DFT results

HSE06 with 50% exact exchange predicts that KAg9Zn2 [I41/amd] (share: 50) has a HSE06 band gap with 50% exact exchange of 0.00 eV.